DFT results

P solute at the Σ9(221)[1-10] STGB in bcc Mo, solute on the roomiest Mo site, 0.89 nm² of boundary per solute atom | r2SCAN (remark: this method missed its lab check) | segregation energy from a substitutional site in bulk Mo (negative if bound): -0.31 eV